## bare (111)-oriented aluminum surface, O atom (in Cl3MoO; bonded to Mo) of the adsorbed product of the step MoOCl4 → MoOCl3* + Cl*, adsorbed at an areal density of 0.91/nm²
PBEsol ΔSCF on r2SCAN+rVV10 geometries results
remark: its lab check passed, but had no case like this; the product may have lower forms
Fermi-referenced O 1s XPS binding energy calibrated to a single measured peak: 530.19 eV

## clean amorphous InGaZnO4 surface, surface O atom (bonded to Ga and Zn, and to Al of the adsorbate; 1.1 Å below the adsorbate-free surface's top heavy atom) beside reacted AlEt3 (split into C4H10Al (on O) and C2H5 (on Ga)), adsorbed at an areal density of 0.86/nm²
HSE06 ΔSCF on r2SCAN+rVV10 geometries results
remark: its lab check passed, but had no case like this; one small patch, and a learned potential made the glass; other products may be lower
O 1s XPS peak position on a binding-energy scale zeroed at the adsorbate-free surface's vacuum level and calibrated with one measured line: 535.87 eV
ΔBE(O 1s) vs. the substrate peak: -0.18 eV

## Si0.5Ge0.5(100), with OH on each dimer's Si and H on its Ge, on alternate sides of the row, O atom (in OH; bonded to H, and to Si of the surface) of reacted H2O2 (split into O (on Si), OH (on Si) and H2O (with OH from the slab, with no bond to the surface)), coverage 0.82 per nm²
r2SCAN ΔSCF on r2SCAN+rVV10 geometries results
remark: one random arrangement of the alloy; other products may be lower
O 1s XPS peak position on a binding-energy scale zeroed at the adsorbate-free surface's vacuum level and calibrated with one measured line: 536.63 eV

## hydroxylated monoclinic ZrO2(-111) surface (4.5 bridging OH/nm²), surface O atom (bonded to H and Zr, and to C of the adsorbate; 0.7 Å above the adsorbate-free surface's top heavy atom) beside intact adsorbed hexafluoroacetylacetone (enol), adsorbed at an areal density of 0.75/nm²
PBEsol ΔSCF on r2SCAN+rVV10 geometries results
remark: its lab check passed, but had no case like this; at best metastable, as a reacted form is lower; a bond of the surface opens
O 1s XPS peak position on a binding-energy scale zeroed at the adsorbate-free surface's vacuum level and calibrated with one measured line: 537.83 eV
ΔBE(O 1s) vs. the substrate peak: 3.00 eV

## OH/H-terminated Si(100)-(2×1) (one of each per dimer, all OH on the same side of the dimer row), surface O atom (bonded to H, and to Si of the adsorbate; donating an H bond to O; 0.4 Å above the adsorbate-free surface's top heavy atom) beside reacted Si2H6 (split into SiH3 (on Si) and H4OSi (with OH from the slab, with no bond to the surface)), adsorbed at an areal density of 0.85/nm²
HSE06 ΔSCF on r2SCAN+rVV10 geometries results
remark: its lab check passed, but had no case like this; other products may be lower
O 1s XPS peak position on a binding-energy scale zeroed at the adsorbate-free surface's vacuum level and calibrated with one measured line: 536.36 eV

## dimerized Ge(100) (2×1) with a monolayer of H, one on each dimer atom, O atom (in ClMoO2; bonded to Mo; one of 2 alike) of the adsorbed product of the step Ge-H* + MoO2Cl2 → Ge-MoO2Cl* + HCl, adsorbed at an areal density of 0.78/nm²
HSE06 ΔSCF on r2SCAN+rVV10 geometries results
remark: its lab check passed, but had no case like this; the product may have lower forms; less sure, as electrons probably drifted into a level that the hole pulls down
O 1s XPS peak position on a binding-energy scale zeroed at the adsorbate-free surface's vacuum level and calibrated with one measured line: 535.06 eV

## α-cristobalite SiO2(101) surface with 4.9 single silanol groups per nm², O atom (in Cl4HMoO; bonded to H and Mo; donating an H bond to O) of the adsorbed product of the step O-H* + MoOCl4 → O-MoCl4(OH)*, adsorbed at an areal density of 0.61/nm²
PBEsol ΔSCF on r2SCAN+rVV10 geometries results
remark: its lab check passed, but had no case like this; the product may have lower forms
O 1s XPS peak position on a binding-energy scale zeroed at the adsorbate-free surface's vacuum level and calibrated with one measured line: 537.69 eV
ΔBE(O 1s) vs. the substrate peak: -0.25 eV

## non-crystalline Al2O3 carrying 7.2 OH per nm² of surface
r2SCAN ΔSCF on r2SCAN+rVV10 geometries results
remark: one small patch, and a learned potential made the glass; the surface is metastable, as it has a lower form
interior O 1s BE (depth ≈ 5 Å, vs. E_vac, one-point calibration to experiment): 536.03 eV

## aminated m-HfO2(001) (3.8 μ-NH2 nm⁻², 3.8 μ-OH nm⁻²), surface O atom (bonded to H and 2 Hf, and to Hf of the adsorbate; donating an H bond to O; 0.9 Å below the adsorbate-free surface's top heavy atom) beside the adsorbed product of the step N-H* + HfCl4 → N-HfCl3* + HCl, adsorbed at an areal density of 0.95/nm²
r2SCAN ΔSCF on r2SCAN+rVV10 geometries results
remark: its lab check passed, but had no case like this; the surface is metastable, as it has a lower form; the product may have lower forms
O 1s XPS peak position on a binding-energy scale zeroed at the adsorbate-free surface's vacuum level and calibrated with one measured line: 536.44 eV
ΔBE(O 1s) vs. the substrate peak: 1.73 eV
initial-state O 1s chemical shift referenced to the substrate signal: 0.97 eV
final-state (screening) contribution to the O 1s binding energy shift from the substrate line: 0.76 eV

## Mo(110) surface with a 1/2 ML (2×1) oxygen overlayer in threefold sites, O atom (bonded to C, and to 2 Mo of the surface) of intact adsorbed HCOOH, adsorbed at an areal density of 0.89/nm²
r2SCAN ΔSCF on r2SCAN+rVV10 geometries results
remark: at best metastable, as a reacted form is lower
Fermi-referenced O 1s XPS binding energy calibrated to a single measured peak: 532.91 eV

## TaN(100) (cubic, clean, distorted), O atom (bonded to C, and to Ta of the surface; accepting an H bond from O) of intact adsorbed hexafluoroacetylacetone (enol), adsorbed at an areal density of 0.65/nm²
PBEsol ΔSCF on r2SCAN+rVV10 geometries results
remark: its lab check passed, but had no case like this; the thin slab distorts; the surface is metastable, as it has a lower form; the slab is probably too thin, so it may be 0.4 eV off
Fermi-referenced O 1s XPS binding energy calibrated to a single measured peak: 532.02 eV

## metal-insulator-metal stack (monoclinic HfO2(001), Ti3AlC(001) electrodes), O atom (bonded to 4 Hf at 2.06 to 2.33 Å; 3.9 Å into the monoclinic HfO2(001) from the electrode's outer plane) in a stack
PBEsol ΔSCF on r2SCAN geometries results
remark: atoms' shifts narrowly missed their lab check; one small model of the interface; the stack's own moments are left out; the oxide's binding energies are probably too high
XPS binding energy of O 1s with respect to the Fermi level, calibrated to a single experimental line: 531.92 eV

## Ru(0001), with a quarter layer of O in hcp hollows (2×2), O atom (bonded to C, and to Ru of the surface; one of 3 alike) of intact adsorbed W(CO)6, coverage 0.99 per nm²
PBEsol ΔSCF on r2SCAN+rVV10 geometries results
remark: its lab check passed, but had no case like this; at best metastable, as a reacted form is lower
Fermi-referenced O 1s XPS binding energy calibrated to a single measured peak: 531.31 eV

## MgO(100) (clean surface), surface O atom (bonded to H and 5 Mg; donating an H bond to F; 0.1 Å above the adsorbate-free surface's top heavy atom) beside reacted HF (split into F (on Mg) and H (on O)), adsorbed at an areal density of 0.71/nm²
r2SCAN ΔSCF on r2SCAN+rVV10 geometries results
remark: its lab check passed, but had no case like this; other products may be lower
O 1s XPS peak position on a binding-energy scale zeroed at the adsorbate-free surface's vacuum level and calibrated with one measured line: 535.70 eV
ΔBE(O 1s) vs. the substrate peak: 1.83 eV
initial-state O 1s chemical shift referenced to the substrate signal: 1.34 eV
final-state (screening) contribution to the O 1s binding energy shift from the substrate line: 0.49 eV

## Ir(111), with a quarter layer of O in fcc hollows (2×2), surface O atom (bonded to S of the adsorbate; 1.5 Å above the adsorbate-free surface's top heavy atom) beside reacted SF4 (split into F2OS (with O from the slab, on Ir) and 2 × F (on Ir)), coverage 0.98 per nm²
PBEsol ΔSCF on r2SCAN+rVV10 geometries results
remark: its lab check passed, but had no case like this; other products may be lower
Fermi-referenced O 1s XPS binding energy calibrated to a single measured peak: 531.24 eV

## OH-covered 4H-SiC (0001) face (one OH per topmost silicon atom), surface O atom (bonded to H and Si, and to B of the adsorbate; donating an H bond to O; level with the adsorbate-free surface's top heavy atom) beside intact adsorbed BF3, adsorbed at an areal density of 1.02/nm²
PBEsol ΔSCF on r2SCAN+rVV10 geometries results
remark: its lab check passed, but had no case like this; an idealized termination
O 1s XPS peak position on a binding-energy scale zeroed at the adsorbate-free surface's vacuum level and calibrated with one measured line: 537.82 eV